Crystal; Case; Method; Remark; Result
reaction Ni(CH2CHCH2)* → Ni* + CH2CHCH2* on Ni/Si-terminated NiSi(010) (axes b < a < c); -; optB88-vdW//rev-vdW-DF2; "the same calculation in rev-vdW-DF2 missed its lab check; only an estimate, as no saddle converged"; activation barrier relative to the adsorbed reactant 0.67 eV
WF6* dissociation into WF5* and F* on the Si-terminated (112) surface of tetragonal WSi2 with 18.5 preadsorbed W atoms per nm²; slab cell with a surface area of 1.24 nm²; rev-vdW-DF2; "this method missed its lab check on clean surfaces' barriers; an adsorbed state may be short-lived; it may split as it lands; the layer is metastable; only an estimate, as no saddle converged"; activation barrier relative to the adsorbed reactant 0.03 eV
CH3CH(CH3)OH* → CH3CH(CH3)O* + H* on Cp-precovered Rh(111) (1.9 Cp/nm²); slab cell with a surface area of 1.57 nm²; rev-vdW-DF2; this method missed its lab check on clean surfaces' barriers; activation barrier relative to the adsorbed reactant 0.58 eV
the reaction RuHCl(CO)3* → RuCl(CO)3* + H* on Al/Ru-terminated RuAl(110); -; RPBE//rev-vdW-DF2; the top lies below the separated reactants or products; activation barrier relative to the adsorbed reactant -0.21 eV
breakdown of Al(CH3)3* into Al(CH3)2* and CH3* on an Mo(321) surface carrying a preadsorbed Cl layer of 7.2 atoms per nm²; slab cell with a surface area of 1.11 nm²; r2SCAN+rVV10//rev-vdW-DF2; "the same calculation in rev-vdW-DF2 missed its lab check on clean surfaces' barriers; an adsorbed state may be short-lived; the layer rearranges into a higher form than its reference, and a lower one may exist"; activation barrier relative to the adsorbed reactant 0.15 eV
bond scission in Ta(CH3O)4(NH)* to give Ta(CH3O)4* and NH* on the N-terminated ε-TaN(10-11) slab; -; RPBE//rev-vdW-DF2; -; activation barrier relative to the adsorbed reactant 0.21 eV
reaction Sc(Me-amd)Cp2* → Sc(CH3NC(CH3)NCH2)Cp2* + H* on Al/Sc-terminated Al3Sc(111) precovered with 15.3 Al per nm²; 2.03 nm² cell, Me-amd: N,N'-dimethylacetamidinate; rev-vdW-DF2; "this method missed its lab check on clean surfaces' barriers; the surface itself rearranges; the layer rearranges into a higher form than its reference, and a lower one may exist; only an estimate, as no saddle converged"; "activation barrier relative to the adsorbed reactant 1.51 eV; transition-state energy relative to the gas-phase reactant 0.54 eV"
the reaction AlClF* → AlF* + Cl* on Al-terminated D023-ZrAl3(110); -; r2SCAN+rVV10//rev-vdW-DF2; the same calculation in rev-vdW-DF2 missed its lab check; activation barrier relative to the adsorbed reactant 0.46 eV
the reaction HCOOH* → COOH* + H* on Ir(111) precovered with 3.1 acac per nm²; 1.61 nm² cell, acac: acetylacetonate; rev-vdW-DF2; "this method missed its lab check on clean surfaces' barriers; the layer rearranges into a lower form than its reference; the layer has a lower arrangement that the search missed; counts from the reactant's rearranged layer; the top may be too high, as its layer is in a higher form than the reactant's; the search may have missed a lower arrangement of the layer"; activation barrier relative to the adsorbed reactant 0.71 eV
the reaction CH3CH2I* → CH3CHI* + H* on Ru(0001) precovered with 2.9 tmm per nm²; 1.02 nm² cell, tmm: trimethylenemethane; r2SCAN+rVV10//rev-vdW-DF2; "the same calculation in rev-vdW-DF2 missed its lab check on clean surfaces' barriers; further bonds break past the saddle"; "activation barrier relative to the adsorbed reactant 1.18 eV; reverse activation energy relative to the separately adsorbed products 1.15 eV; transition-state energy relative to the gas-phase reactant 0.78 eV"
elementary step PtF4* → PtF3* + F* on the Pt-precovered (12.7 per nm²) Si-terminated PtSi(011) surface, axes b < a < c; slab cell with a surface area of 1.58 nm²; optB88-vdW//rev-vdW-DF2; "the same calculation in rev-vdW-DF2 missed its lab check on clean surfaces' barriers; the surface itself rearranges; the layer rearranges into a lower form than its reference; an adsorbed state may be short-lived; the layer has a lower arrangement that the search missed; counts from the reactant's rearranged layer; the top may be too high, as its layer is in a higher form than the reactant's; the layer is metastable; the top lies below the separated reactants or products"; activation barrier relative to the adsorbed reactant -0.15 eV
reaction Hf(MeCp)* → Hf(cyclo[C(CH2)CHCHCHCH])* + H* on Hf/N-terminated HfN(100); -; r2SCAN+rVV10//rev-vdW-DF2; "the same calculation in rev-vdW-DF2 missed its lab check; the barrier may be too low, as DFT didn't follow the whole path"; activation barrier relative to the adsorbed reactant 0.92 eV
reaction CoH(PF3)4* → Co(PF3)4* + H* on Si-terminated CoSi2(111) precovered with 2.7 N(CH3)2 per nm²; slab cell with a surface area of 1.49 nm²; rev-vdW-DF2; this method missed its lab check on clean surfaces' barriers; "activation barrier relative to the adsorbed reactant 0.14 eV; transition-state energy relative to the gas-phase reactant -0.67 eV; difference in gas-referenced transition-state energy between the covered and clean surfaces (covered − clean) -1.00 eV"
RhCl(CO)2* → RhCl(CO)* + CO* reaction on Si-precovered (12.6 Si/nm²), Si-terminated RhSi(011) of MnP type with axes b < a < c; slab cell with a surface area of 1.58 nm²; optB88-vdW//rev-vdW-DF2; "the same calculation in rev-vdW-DF2 missed its lab check on clean surfaces' barriers; the surface itself rearranges; an adsorbed state may be short-lived; it may split as it lands; the search may have missed a lower arrangement of the layer; only an estimate, as no saddle converged"; activation barrier relative to the adsorbed reactant 1.00 eV
the reaction Ti(N(CH3)2)2Cl2* → Ti(N(CH3)2)2Cl* + Cl* on Si-terminated C54-TiSi2(111) precovered with 17.6 Ti per nm²; 1.36 nm² cell; optB88-vdW//rev-vdW-DF2; "the same calculation in rev-vdW-DF2 missed its lab check on clean surfaces' barriers; the program warned about an electronic state; an adsorbed state may be short-lived; it may split as it lands"; activation barrier relative to the adsorbed reactant 0.21 eV
*Al(CH2CHCH2)(C2H5)2 → *Al(CH2CHCH2)(C2H5) + *C2H5 on the Al-terminated (100) facet of NiAl; -; optB88-vdW//rev-vdW-DF2; the same calculation in rev-vdW-DF2 missed its lab check; "activation barrier relative to the adsorbed reactant 0.55 eV; transition-state energy relative to the gas-phase reactant -2.34 eV"
surface reaction Al(CH3)F_ads → AlF_ads + CH3_ads over Pt(111); -; r2SCAN+rVV10//rev-vdW-DF2; "the same calculation in rev-vdW-DF2 missed its lab check; a bond is so stretched that an adsorbate may be little more than its pieces"; activation barrier relative to the adsorbed reactant 0.01 eV
decomposition of chemisorbed or physisorbed CH3NH2 to surface-bound CH3NH and H on Si/Ti-terminated Ti5Si3(0001); -; RPBE//rev-vdW-DF2; the program warned about an electronic state; "activation barrier relative to the adsorbed reactant 1.03 eV; transition-state energy relative to the gas-phase reactant 0.18 eV"
decomposition of surface-bound AlBr2 to surface-bound AlBr and bromine adatom on W(110); -; RPBE//rev-vdW-DF2; a bond is so stretched that an adsorbate may be little more than its pieces; activation barrier relative to the adsorbed reactant 0.02 eV
the reaction Al(iPr-amd)(C2H5)* → Al(C2H5)* + iPr-amd* on Al/Cu-terminated η2-CuAl(001) (axes b < c < a); iPr-amd: N,N'-diisopropylacetamidinate; RPBE//rev-vdW-DF2; a much lower path may exist; activation barrier relative to the adsorbed reactant 0.90 eV
*CH3NH2 → *CH2NH2 + *H on Ni2Al3(10-11) (Al-terminated); -; rev-vdW-DF2; this method missed its lab check; "activation barrier relative to the adsorbed reactant 1.36 eV; transition-state energy relative to the gas-phase reactant 0.05 eV"
reaction Si2Cl6* → 2 SiCl3* on Si-terminated IrSi(011) (axes b < a < c) precovered with 19.1 Ir per nm²; slab cell with a surface area of 1.57 nm²; r2SCAN+rVV10//rev-vdW-DF2; "the same calculation in rev-vdW-DF2 missed its lab check on clean surfaces' barriers; the surface itself rearranges; DFT didn't follow the whole path; the saddle is mainly another motion than the bond's breaking"; activation barrier relative to the adsorbed reactant 0.69 eV
reaction Ta(CH3)3Cl2* → Ta(CH2)(CH3)2Cl2* + H* on Si-terminated TaSi2(10-12) precovered with 3.9 N(CH3)2 per nm²; slab cell with a surface area of 1.53 nm²; RPBE//rev-vdW-DF2; "the surface itself rearranges; the layer rearranges into a higher form than its reference, and a lower one may exist; getting through the layer probably has a higher barrier; the reactant is unbound in this method, so this means little"; activation barrier relative to the adsorbed reactant 4.21 eV
surface reaction NbCl5_ad → NbCl4_ad + Cl_ad on Si-terminated NbSi2(10-12) in the presence of 9.8 coadsorbed H per nm²; slab cell with a surface area of 1.53 nm²; r2SCAN+rVV10//rev-vdW-DF2; "the same calculation in rev-vdW-DF2 missed its lab check on clean surfaces' barriers; the surface itself rearranges; the layer rearranges into a higher form than its reference, and a lower one may exist"; "activation barrier relative to the adsorbed reactant 0.33 eV; transition-state energy relative to the gas-phase reactant -1.05 eV; difference in gas-referenced transition-state energy between the covered and clean surfaces (covered − clean) 1.52 eV"